Computed values

- CsAu₂ (P6/mmm): r2SCAN electron-phonon resistivity at 300 K 14.8 μΩ-cm
- NiAl (P-6m2): r2SCAN electron-phonon resistivity at 300 K 4.6 μΩ-cm; vs measured: NiAl (cubic, Pm-3m): resistivity = 22 μΩ cm
- rock-salt GaTe: PBEsol electron-phonon resistivity at 300 K 12.9 μΩ-cm
- Ti₃MoAl₂N₂ (P3m1): PBEsol electron-phonon resistivity at 300 K 24.3 μΩ-cm